Calculations on tetragonal Ni₄CoW₃ (P4/mmm, No. 123) with OFR2 yield a calculated band gap of 0.00 eV.

Calculations on triclinic SnAg₂BeTe₃S (P1, No. 1) with hybrid DFT (HSE06) yield a calculated band gap of 1.35 eV.

With hybrid DFT (HSE06), we obtain for Fe3MnPtNi7 (Pmmm) a calculated band gap of 0.00 eV.

Calculations on orthorhombic Ni₅Ru (Amm2, No. 38) (ε_biax = +3.6% in the (010) plane, all other strains zero) with hybrid DFT (HSE06) yield a calculated band gap of 0.00 eV.

With PBE0@PBE, we obtain for HfZr3O8 (P1) a calculated band gap of 6.62 eV.

With hybrid DFT (HSE06), we obtain for LiSc2BiO6 (R3) (R3 order with 12% unlike pairs) a calculated band gap of 1.64 eV.

Calculations on cubic CdAuLaCa (F4̄3m, No. 216) with DFT (r2SCAN) yield a calculated band gap of 0.00 eV.

Calculations on orthorhombic Al₄PtCo₂ (Imm2, No. 44) with HSE03 yield a calculated band gap of 0.00 eV.